Relaxed structures from a DFT study of atomic H adsorbed on Ru(10-15) precovered with 7.4 CH3 per nm²

They can include metastable forms and reference structures, such as a clean host or a free molecule. Learned potentials proposed many of the starting structures, and made any amorphous part.

A slab (C10H31Ru80), relaxed in rev-vdW-DF2 with the first 40 atoms held:
121
Lattice="12.5651 0 0 -1.1695 10.7792 0 0 0 22.5" pbc="T T F"
Ru 6.883 0.747 6
Ru 6.591 3.442 6
Ru 6.299 6.136 6
Ru 6.006 8.831 6
Ru 0.308 0.034 6.134
Ru 0.016 2.728 6.134
Ru -0.276 5.423 6.134
Ru -0.569 8.118 6.134
Ru 4.544 1.856 6.804
Ru 4.252 4.551 6.804
Ru 3.96 7.246 6.804
Ru 3.667 9.941 6.804
Ru 10.535 1.143 6.937
Ru 10.242 3.838 6.937
Ru 9.95 6.533 6.937
Ru 9.657 9.227 6.937
Ru 2.498 0.271 7.607
Ru 2.205 2.966 7.607
Ru 1.913 5.661 7.607
Ru 1.621 8.355 7.607
Ru 8.196 2.252 7.741
Ru 7.903 4.947 7.741
Ru 7.611 7.642 7.741
Ru 7.318 10.337 7.741
Ru 0.159 1.381 8.411
Ru -0.134 4.075 8.411
Ru -0.426 6.77 8.411
Ru -0.718 9.465 8.411
Ru 6.149 0.667 8.544
Ru 5.857 3.362 8.544
Ru 5.564 6.057 8.544
Ru 5.272 8.752 8.544
Ru 10.385 2.49 9.214
Ru 10.092 5.185 9.214
Ru 9.8 7.88 9.214
Ru 9.508 10.574 9.214
Ru 3.81 1.777 9.348
Ru 3.518 4.471 9.348
Ru 3.225 7.166 9.348
Ru 2.933 9.861 9.348
Ru 8.326 0.908 9.996
Ru 8.055 3.598 10.007
Ru 7.755 6.298 10.016
Ru 7.465 8.986 10.013
Ru 1.766 0.19 10.112
Ru 1.482 2.893 10.118
Ru 1.178 5.572 10.112
Ru 0.897 8.28 10.12
Ru 5.988 2.003 10.792
Ru 5.697 4.711 10.793
Ru 5.411 7.401 10.793
Ru 5.125 10.108 10.794
Ru 11.973 1.29 10.936
Ru 11.693 3.992 10.929
Ru 11.088 9.379 10.922
Ru 11.383 6.713 10.956
Ru 3.918 0.422 11.606
Ru 3.334 5.801 11.599
Ru 3.058 8.507 11.637
Ru 9.652 2.394 11.698
Ru 3.659 3.105 11.653
Ru 9.076 7.789 11.716
Ru 8.756 10.529 11.695
Ru 9.298 5.104 11.756
Ru 1.273 4.214 12.326
Ru 1.027 6.931 12.299
Ru 0.712 9.555 12.317
Ru 1.539 1.542 12.356
Ru 7.283 3.534 12.449
Ru 7.572 0.856 12.505
Ru 6.981 6.177 12.477
Ru 6.618 8.888 12.527
H 8.46 9.114 12.861
Ru 11.891 2.709 13.133
Ru 11.687 5.393 13.11
Ru 11.059 10.708 13.112
Ru 11.362 8.02 13.239
Ru 5.25 1.996 13.343
Ru 4.919 4.609 13.325
Ru 4.675 7.337 13.268
Ru 4.393 9.997 13.259
C 8.375 5.025 13.874
H 9.478 5.182 14.023
H 1.98 1.345 14.31
C 1.304 0.432 14.437
H 8.134 4.097 14.445
H 7.888 5.881 14.423
C 8.293 1.019 14.526
H 9.077 0.265 14.683
H 8.738 2.004 14.719
H 3.249 6.824 14.665
C 5.867 8.74 14.674
H 6.978 8.862 14.707
H 9.894 10.276 14.696
H 0.814 10.373 14.691
H 2.972 5.122 14.795
C 3.811 5.843 14.783
C 10.356 9.234 14.773
H 3.156 10.238 14.835
C 4.708 0.535 14.901
H 9.455 8.61 14.896
H -0.423 5.655 15.024
C 11.723 6.721 14.98
H 3.771 1.069 15.118
C 5.576 3.23 15.092
H 5.822 4.342 15.087
H 7.481 0.846 15.245
C 11.336 2.822 15.155
H 5.669 7.795 15.229
H 0.712 0.691 15.331
H 5.468 9.57 15.287
H 10.576 3.582 15.394
H 10.955 1.837 15.466
H 6.521 2.805 15.465
H -0.035 7.282 15.476
H 10.824 6.722 15.615
H -0.307 3.055 15.718
H 10.96 9.225 15.692
H 5.369 0.602 15.778
H 4.781 3.093 15.842
H 4.319 5.856 15.76

A slab (C10H31Ru80), relaxed in rev-vdW-DF2 with the first 40 atoms held:
121
Lattice="12.5651 0 0 -1.1695 10.7792 0 0 0 22.5" pbc="T T F"
Ru 6.883 0.747 6
Ru 6.591 3.442 6
Ru 6.299 6.136 6
Ru 6.006 8.831 6
Ru 0.308 0.034 6.134
Ru 0.016 2.728 6.134
Ru -0.276 5.423 6.134
Ru -0.569 8.118 6.134
Ru 4.544 1.856 6.804
Ru 4.252 4.551 6.804
Ru 3.96 7.246 6.804
Ru 3.667 9.941 6.804
Ru 10.535 1.143 6.937
Ru 10.242 3.838 6.937
Ru 9.95 6.533 6.937
Ru 9.657 9.227 6.937
Ru 2.498 0.271 7.607
Ru 2.205 2.966 7.607
Ru 1.913 5.661 7.607
Ru 1.621 8.355 7.607
Ru 8.196 2.252 7.741
Ru 7.903 4.947 7.741
Ru 7.611 7.642 7.741
Ru 7.318 10.337 7.741
Ru 0.159 1.381 8.411
Ru -0.134 4.075 8.411
Ru -0.426 6.77 8.411
Ru -0.718 9.465 8.411
Ru 6.149 0.667 8.544
Ru 5.857 3.362 8.544
Ru 5.564 6.057 8.544
Ru 5.272 8.752 8.544
Ru 10.385 2.49 9.214
Ru 10.092 5.185 9.214
Ru 9.8 7.88 9.214
Ru 9.508 10.574 9.214
Ru 3.81 1.777 9.348
Ru 3.518 4.471 9.348
Ru 3.225 7.166 9.348
Ru 2.933 9.861 9.348
Ru 8.327 0.908 9.996
Ru 8.055 3.597 10.007
Ru 7.755 6.298 10.016
Ru 7.465 8.985 10.011
Ru 1.767 0.188 10.111
Ru 1.482 2.893 10.117
Ru 1.178 5.572 10.114
Ru 0.897 8.28 10.122
Ru 5.988 2.003 10.792
Ru 5.697 4.711 10.793
Ru 5.411 7.4 10.794
Ru 5.125 10.107 10.794
Ru 11.972 1.293 10.934
Ru 11.693 3.99 10.928
Ru 11.089 9.377 10.921
Ru 11.384 6.712 10.955
Ru 3.922 0.422 11.604
Ru 3.334 5.802 11.6
Ru 3.057 8.509 11.639
Ru 9.653 2.394 11.698
Ru 3.659 3.105 11.654
Ru 9.076 7.788 11.716
Ru 8.754 10.529 11.694
Ru 9.298 5.103 11.756
Ru 1.272 4.212 12.327
Ru 1.027 6.93 12.302
Ru 0.705 9.564 12.332
Ru 1.541 1.538 12.351
Ru 7.283 3.534 12.448
Ru 7.574 0.856 12.504
Ru 6.982 6.176 12.477
Ru 6.62 8.887 12.526
H 8.461 9.114 12.861
Ru 11.897 2.699 13.136
Ru 11.685 5.388 13.108
Ru 11.049 10.703 13.101
Ru 11.353 8.007 13.24
Ru 5.252 1.996 13.345
Ru 4.919 4.61 13.325
Ru 4.674 7.338 13.269
Ru 4.399 9.999 13.259
C 8.378 5.019 13.875
H 9.481 5.172 14.025
H 2.022 1.259 14.299
C 1.391 0.312 14.356
H 8.134 4.091 14.443
H 7.893 5.876 14.424
C 8.306 1.023 14.521
H 0.945 10.261 14.534
H 9.077 0.258 14.682
H 8.768 2.002 14.707
H 3.248 6.825 14.664
C 5.875 8.743 14.672
H 6.987 8.856 14.708
H 9.886 10.266 14.694
H 2.97 5.123 14.791
C 3.81 5.843 14.782
C 10.339 9.222 14.768
C 4.732 0.54 14.914
H 9.435 8.602 14.889
H 3.191 10.239 14.854
H -0.439 5.643 15.023
C 11.71 6.711 14.981
H 3.793 1.066 15.146
C 5.579 3.235 15.092
H 5.825 4.348 15.085
H 7.492 0.868 15.244
C 11.385 2.767 15.17
H 5.67 7.796 15.222
H 0.814 0.451 15.287
H 5.481 9.572 15.289
H 10.631 3.528 15.425
H 11.007 1.78 15.482
H 6.526 2.813 15.464
H -0.046 7.269 15.479
H 10.811 6.713 15.615
H -0.248 2.992 15.718
H 10.942 9.205 15.688
H 5.405 0.612 15.781
H 4.786 3.098 15.843
H 4.316 5.856 15.759

A slab (C10H31Ru80), relaxed in rev-vdW-DF2 with the first 40 atoms held:
121
Lattice="12.5651 0 0 -1.1695 10.7792 0 0 0 22.5" pbc="T T F"
Ru 6.883 0.747 6
Ru 6.591 3.442 6
Ru 6.299 6.136 6
Ru 6.006 8.831 6
Ru 0.308 0.034 6.134
Ru 0.016 2.728 6.134
Ru -0.276 5.423 6.134
Ru -0.569 8.118 6.134
Ru 4.544 1.856 6.804
Ru 4.252 4.551 6.804
Ru 3.96 7.246 6.804
Ru 3.667 9.941 6.804
Ru 10.535 1.143 6.937
Ru 10.242 3.838 6.937
Ru 9.95 6.533 6.937
Ru 9.657 9.227 6.937
Ru 2.498 0.271 7.607
Ru 2.205 2.966 7.607
Ru 1.913 5.661 7.607
Ru 1.621 8.355 7.607
Ru 8.196 2.252 7.741
Ru 7.903 4.947 7.741
Ru 7.611 7.642 7.741
Ru 7.318 10.337 7.741
Ru 0.159 1.381 8.411
Ru -0.134 4.075 8.411
Ru -0.426 6.77 8.411
Ru -0.718 9.465 8.411
Ru 6.149 0.667 8.544
Ru 5.857 3.362 8.544
Ru 5.564 6.057 8.544
Ru 5.272 8.752 8.544
Ru 10.385 2.49 9.214
Ru 10.092 5.185 9.214
Ru 9.8 7.88 9.214
Ru 9.508 10.574 9.214
Ru 3.81 1.777 9.348
Ru 3.518 4.471 9.348
Ru 3.225 7.166 9.348
Ru 2.933 9.861 9.348
Ru 8.324 0.906 10.003
Ru 8.058 3.595 10.013
Ru 7.759 6.299 10.015
Ru 7.469 8.981 10.006
Ru 1.775 0.188 10.118
Ru 1.48 2.889 10.118
Ru 1.171 5.575 10.115
Ru 0.894 8.279 10.123
Ru 5.989 2.004 10.8
Ru 5.692 4.716 10.791
Ru 5.409 7.4 10.79
Ru 5.129 10.104 10.793
Ru 11.987 1.299 10.909
Ru 11.692 3.992 10.931
Ru 11.084 9.378 10.923
Ru 11.384 6.711 10.956
Ru 3.935 0.43 11.622
Ru 3.324 5.812 11.586
Ru 3.058 8.514 11.641
Ru 9.648 2.399 11.706
Ru 3.652 3.126 11.651
Ru 9.055 7.816 11.701
Ru 8.736 10.49 11.68
Ru 9.301 5.103 11.753
Ru 1.278 4.214 12.326
Ru 1.021 6.935 12.307
Ru 0.686 9.577 12.345
Ru 1.547 1.536 12.357
Ru 7.57 0.851 12.505
Ru 7.273 3.538 12.452
Ru 6.988 6.178 12.476
Ru 6.661 8.881 12.483
H 10.631 0.997 12.93
Ru 11.906 2.71 13.147
Ru 11.692 5.391 13.108
Ru 11.015 10.704 13.106
Ru 11.327 8.009 13.241
Ru 5.251 1.982 13.33
Ru 4.925 4.588 13.328
Ru 4.695 7.35 13.26
Ru 4.41 9.975 13.259
C 8.387 5.019 13.868
H 9.489 5.171 14.024
C 1.435 0.224 14.3
H 2.036 1.19 14.311
H 8.143 4.082 14.423
H 7.898 5.869 14.424
H 1.017 10.18 14.434
C 8.286 1.037 14.529
H 7.06 8.864 14.519
C 5.94 8.711 14.629
H 9.019 0.235 14.697
H 8.8 1.994 14.691
H 3.374 6.869 14.714
H 9.889 10.243 14.738
C 3.943 5.883 14.823
C 10.291 9.181 14.773
C 4.731 0.488 14.909
H 3.098 5.171 14.88
H 9.362 8.592 14.858
H 3.141 10.216 14.896
H -0.427 5.648 15.024
C 11.692 6.703 14.979
H 3.83 1.092 15.112
H 6.104 2.568 15.118
C 5.52 3.533 15.113
H 0.857 0.268 15.24
C 11.434 2.84 15.196
H 5.596 9.586 15.214
H 7.481 0.937 15.272
H 5.847 7.82 15.28
H 10.655 3.581 15.435
H 11.092 1.853 15.546
H 6.266 4.242 15.509
H -0.081 7.285 15.477
H 10.791 6.684 15.61
H -0.205 3.118 15.726
H 10.885 9.112 15.696
H 5.412 0.566 15.769
H 4.694 3.429 15.832
H 4.485 5.912 15.78

A slab (C10H31Ru80), relaxed in rev-vdW-DF2 with the first 40 atoms held:
121
Lattice="12.5651 0 0 -1.1695 10.7792 0 0 0 22.5" pbc="T T F"
Ru 6.883 0.747 6
Ru 6.591 3.442 6
Ru 6.299 6.136 6
Ru 6.006 8.831 6
Ru 0.308 0.034 6.134
Ru 0.016 2.728 6.134
Ru -0.276 5.423 6.134
Ru -0.569 8.118 6.134
Ru 4.544 1.856 6.804
Ru 4.252 4.551 6.804
Ru 3.96 7.246 6.804
Ru 3.667 9.941 6.804
Ru 10.535 1.143 6.937
Ru 10.242 3.838 6.937
Ru 9.95 6.533 6.937
Ru 9.657 9.227 6.937
Ru 2.498 0.271 7.607
Ru 2.205 2.966 7.607
Ru 1.913 5.661 7.607
Ru 1.621 8.355 7.607
Ru 8.196 2.252 7.741
Ru 7.903 4.947 7.741
Ru 7.611 7.642 7.741
Ru 7.318 10.337 7.741
Ru 0.159 1.381 8.411
Ru -0.134 4.075 8.411
Ru -0.426 6.77 8.411
Ru -0.718 9.465 8.411
Ru 6.149 0.667 8.544
Ru 5.857 3.362 8.544
Ru 5.564 6.057 8.544
Ru 5.272 8.752 8.544
Ru 10.385 2.49 9.214
Ru 10.092 5.185 9.214
Ru 9.8 7.88 9.214
Ru 9.508 10.574 9.214
Ru 3.81 1.777 9.348
Ru 3.518 4.471 9.348
Ru 3.225 7.166 9.348
Ru 2.933 9.861 9.348
Ru 8.327 0.907 9.997
Ru 8.054 3.595 10.007
Ru 7.754 6.297 10.012
Ru 7.466 8.984 10.014
Ru 1.77 0.19 10.116
Ru 1.482 2.891 10.119
Ru 1.173 5.571 10.109
Ru 0.897 8.281 10.118
Ru 5.992 2.003 10.799
Ru 5.694 4.713 10.79
Ru 5.411 7.399 10.79
Ru 5.127 10.106 10.797
Ru 11.974 1.29 10.936
Ru 11.691 3.994 10.93
Ru 11.088 9.38 10.92
Ru 11.382 6.713 10.958
Ru 3.925 0.431 11.621
Ru 3.654 3.129 11.65
Ru 3.323 5.807 11.587
Ru 3.056 8.513 11.635
Ru 9.652 2.393 11.7
Ru 9.077 7.786 11.715
Ru 8.758 10.526 11.696
Ru 9.298 5.105 11.752
Ru 1.275 4.219 12.323
Ru 1.024 6.936 12.3
Ru 0.717 9.556 12.312
Ru 1.534 1.545 12.362
Ru 7.579 0.852 12.504
Ru 7.28 3.535 12.45
Ru 6.977 6.17 12.48
Ru 6.622 8.882 12.528
H 8.462 9.113 12.863
Ru 11.886 2.716 13.132
Ru 11.689 5.396 13.113
Ru 11.059 10.71 13.116
Ru 11.364 8.028 13.239
Ru 5.244 1.979 13.326
Ru 4.924 4.585 13.33
Ru 4.679 7.328 13.263
Ru 4.39 9.976 13.261
C 8.38 5.026 13.868
H 9.482 5.193 14.015
H 1.95 1.383 14.322
H 8.149 4.091 14.43
H 7.886 5.875 14.424
C 1.257 0.487 14.472
C 8.274 1.033 14.534
H 9.051 0.272 14.697
H 8.727 2.015 14.726
H 3.316 6.83 14.683
C 5.866 8.732 14.675
H 6.976 8.878 14.695
H 9.889 10.282 14.693
C 3.888 5.849 14.809
C 10.357 9.242 14.773
H 3.047 10.236 14.836
H 0.747 10.428 14.76
C 4.665 0.496 14.88
H 3.046 5.133 14.852
H 9.458 8.613 14.894
H -0.416 5.665 15.026
C 11.728 6.73 14.98
H 3.771 1.116 15.058
H 6.096 2.556 15.116
C 11.316 2.854 15.149
C 5.513 3.523 15.111
H 0.658 0.791 15.347
H 7.463 0.87 15.258
H 5.691 7.802 15.257
H 5.457 9.572 15.269
H 10.551 3.611 15.381
H 10.939 1.867 15.461
H 6.261 4.23 15.51
H -0.03 7.293 15.474
H 10.829 6.732 15.615
H -0.333 3.093 15.718
H 10.957 9.236 15.694
H 5.321 0.554 15.762
H 4.687 3.419 15.831
H 4.411 5.883 15.776

A slab (C10H31Ru80), relaxed in rev-vdW-DF2 with the first 40 atoms held:
121
Lattice="12.5651 0 0 -1.1695 10.7792 0 0 0 22.5" pbc="T T F"
Ru 6.883 0.747 6
Ru 6.591 3.442 6
Ru 6.299 6.136 6
Ru 6.006 8.831 6
Ru 0.308 0.034 6.134
Ru 0.016 2.728 6.134
Ru -0.276 5.423 6.134
Ru -0.569 8.118 6.134
Ru 4.544 1.856 6.804
Ru 4.252 4.551 6.804
Ru 3.96 7.246 6.804
Ru 3.667 9.941 6.804
Ru 10.535 1.143 6.937
Ru 10.242 3.838 6.937
Ru 9.95 6.533 6.937
Ru 9.657 9.227 6.937
Ru 2.498 0.271 7.607
Ru 2.205 2.966 7.607
Ru 1.913 5.661 7.607
Ru 1.621 8.355 7.607
Ru 8.196 2.252 7.741
Ru 7.903 4.947 7.741
Ru 7.611 7.642 7.741
Ru 7.318 10.337 7.741
Ru 0.159 1.381 8.411
Ru -0.134 4.075 8.411
Ru -0.426 6.77 8.411
Ru -0.718 9.465 8.411
Ru 6.149 0.667 8.544
Ru 5.857 3.362 8.544
Ru 5.564 6.057 8.544
Ru 5.272 8.752 8.544
Ru 10.385 2.49 9.214
Ru 10.092 5.185 9.214
Ru 9.8 7.88 9.214
Ru 9.508 10.574 9.214
Ru 3.81 1.777 9.348
Ru 3.518 4.471 9.348
Ru 3.225 7.166 9.348
Ru 2.933 9.861 9.348
Ru 8.347 0.903 10.01
Ru 8.049 3.602 10.012
Ru 7.763 6.295 10.011
Ru 7.455 8.989 10.005
Ru 1.771 0.194 10.126
Ru 1.46 2.88 10.114
Ru 1.19 5.583 10.121
Ru 0.894 8.272 10.116
Ru 5.979 2.022 10.793
Ru 5.703 4.706 10.787
Ru 5.422 7.411 10.799
Ru 5.118 10.086 10.802
Ru 11.983 1.299 10.929
Ru 11.379 6.678 10.912
Ru 11.088 9.383 10.924
Ru 11.674 4.013 10.953
Ru 3.945 0.429 11.649
Ru 3.609 3.115 11.587
Ru 3.349 5.815 11.637
Ru 3.062 8.51 11.627
Ru 9.588 2.423 11.744
Ru 9.344 5.119 11.699
Ru 9.03 7.792 11.692
Ru 8.746 10.48 11.728
Ru 1.583 1.532 12.328
Ru 1.311 4.222 12.303
Ru 0.977 6.893 12.338
Ru 0.669 9.605 12.36
Ru 7.556 0.851 12.451
Ru 7.281 3.481 12.474
Ru 6.958 6.186 12.485
Ru 6.705 8.925 12.518
Ru 11.982 2.701 13.108
Ru 11.318 7.985 13.08
Ru 11.005 10.77 13.136
Ru 11.604 5.31 13.231
Ru 5.215 1.893 13.33
Ru 4.996 4.663 13.256
Ru 4.683 7.28 13.263
Ru 4.371 10.069 13.329
H 9.233 10.668 13.408
C 8.674 2.327 13.869
H 9.786 2.455 13.998
C 0.554 8.296 14.294
H 1.135 9.277 14.306
H 8.434 1.382 14.413
H 1.317 7.484 14.43
H 8.214 3.171 14.453
H 7.337 6.166 14.491
C 6.235 5.913 14.643
H 10.093 7.58 14.641
C 7.355 9.058 14.575
H 3.706 4.194 14.731
C 10.53 6.528 14.718
H 8.229 8.401 14.695
C 4.267 3.203 14.834
H 9.612 5.921 14.788
H 7.675 10.077 14.835
H 3.416 2.499 14.903
H 3.407 7.524 14.902
C 3.841 8.568 14.906
H -0.177 2.977 15.044
C 11.953 4.033 14.984
C 5.82 0.834 15.11
H 2.949 9.187 15.101
H 5.227 10.641 15.109
H 5.831 6.788 15.195
H -0.025 8.331 15.233
C 12.215 0.065 15.256
H 6.578 8.742 15.284
H 6.259 5.069 15.354
H 6.574 1.532 15.511
H 0.176 4.615 15.488
H 0.668 0.243 15.636
H 11.042 4.025 15.601
H 10.683 9.867 15.619
H 11.539 0.839 15.653
H 11.096 6.491 15.66
H 4.995 0.731 15.832
H 4.82 3.229 15.784
H 4.523 8.646 15.766
